We ran r2SCAN on HSE06 geometries on the chlorine-zirconium pair (Cl_O–Zr_Al) in alpha-Al₂O₃ (charge +1, spin 1/2, about C1 symmetry, nucleus: Al with 6 O at 1.80 to 1.99 Å, 3.18 Å from the atom with the most spin) and found that its ²⁷Al nuclear quadrupole coupling constant (NQCC) is -4.05 MHz and its Voronoi atomic spin population ρ is 0.005 electrons.
When Cr on Al's site in wurtzite AlN (space group P63mc) (charge +2, spin 1/2, about Cs symmetry, nucleus: Al with 4 N at 1.87 to 1.98 Å, 3.12 Å from the atom with the most spin) is calculated with PBEsol on HSE06 geometries, the ²⁷Al nuclear quadrupole coupling constant (NQCC) is 8.97 MHz and the Voronoi atomic spin population ρ is 0.002 electrons.